{"formula": "all-amorphous ZrO₂-on-SiO₂ stack", "case": "interstitial H (charge -1; 3.1 Å into the amorphous ZrO2 from the interface; nearest its centre are H at 0.0 Å, Zr at 2.0 Å and Zr at 2.1 Å) in a stack", "xc": "PBEsol on HSE06 geometries", "remark": "atoms' shifts narrowly missed their lab check; one small model of the interface", "defect-induced initial-state Zr 3d core-level shift for one atom 3.8 Å from the defect center [eV]": -0.20}